Calculated properties

| crystal | symmetry | system | measured | method | remark | formation energy from the elements [eV per atom] |
|---|---|---|---|---|---|---|
| InBiS | C2/m | sheet, 1 layer | - | MS-PBEl | doubtful: it includes the strain energy of another functional's geometry | -0.28 |
| Hf3ZrC4 | P4/mmm | - | - | DFT-PBEsol | - | -0.99 |
| Co2Hf2Zn | Immm, no. 71 | - | - | mBEEF | doubtful: it includes the strain energy of another functional's geometry | -0.35 |
| O6Pb2RuTa | R-3, no. 148 | - | - | DFT-r2SCAN | - | -1.82 |
| Ba4Ta2O9 | P63/m | - | - | vdW-DF2 | doubtful: it includes the strain energy of another functional's geometry | -3.46 |
| Bi2Se2Te | Immm, no. 71 | - | Bi2Se2Te (R-3m): formation enthalpy = -128 kJ/mol | DFT-HSE06 | - | -0.26 |
| Sc3Rh4Cu | R-3m | - | - | r²SCAN+SOC | doubtful: it includes the strain energy of another functional's geometry | -0.85 |
| Pd12TiZr3 | P-3m1, no. 164 | - | - | DFT-HSE06 | - | -0.94 |
| Sn4O3Se3Te2 | Pm | - | - | rev-vdW-DF2 | - | -0.62 |
| LaMo2O8Y | I-4m2, no. 119 | - | - | DFT-PBEsol | - | -2.59 |
| Ru3Ti2Zr | P4/mmm, no. 123 | - | - | DFT-r2SCAN | - | -0.78 |
| Y4Au3Zn | P4/mmm | - | - | DFT-r2SCAN | - | -0.81 |
| KP2RbZn2 | P-3m1, no. 164 | - | - | r²SCAN+rVV10 | - | -0.56 |
| AlCu8 | I4/mmm, no. 139 | - | - | WC | doubtful: it includes the strain energy of another functional's geometry | -0.09 |
| AlY2Zn2 | P4/mbm, no. 127 | - | - | r²SCAN+rVV10 | - | -0.45 |
| Sb6SeTe8 | C2/m | sheet, 1 layer | - | PET-OMat-S+D3(BJ) (machine-learned potential) | - | -0.07 |
| Cl6CsTaTl | P3m1, no. 156 | - | - | MS2 | - | -1.47 |
| AlCu2Ti | P6_3/mmc, no. 194 | - | - | DFT-PBEsol | - | -0.28 |
| YHBrI | P63mc | sheet, 1 layer | - | PET-OMat-S+D3(BJ) (machine-learned potential) | - | -1.59 |
| Ga4Hf3N2Ti9 | Fmmm, no. 69 | - | - | DFT-PBEsol | - | -0.72 |
| Co3GaY4 | Pmm2, no. 25 | - | - | PET-OMat-S (machine-learned potential) | - | -0.30 |
| Al5IrNi2Rh2 | R3m, no. 160 | - | - | DFT-r2SCAN | - | -0.92 |
| Al2AuTi | P4/mmm, no. 123 | - | - | DFT-r2SCAN | - | -0.55 |
| GaPtSc | P-62m, no. 189 | - | - | optB86b-vdW | doubtful: it includes the strain energy of another functional's geometry | -1.08 |
| AgCl6FrSn | P312, no. 149 | - | - | DFT-HSE06 | - | -1.21 |
| V5RhPt4 | P4/mmm | - | - | AM05 | doubtful: it includes the strain energy of another functional's geometry | -0.53 |
| Ni5Pt6Zn | Immm, no. 71 | - | - | DFT-r2SCAN | doubtful | -0.21 |
| S2Se2V3 | Cm, no. 8 | - | - | MS-PBEl | doubtful: it includes the strain energy of another functional's geometry | -0.92 |
| Cd4GeSe8Si | Amm2, no. 38 | - | - | DFT-PBEsol | - | -0.46 |
| Zr5CN4 | Immm | - | - | DFT-PBEsol | - | -1.76 |
| Ca4MgSr | P4/mmm, no. 123 | - | - | DFT-r2SCAN | - | -0.02 |
| I4NbSe48Ta11 | P2, no. 3 | - | - | DFT-r2SCAN | - | -0.62 |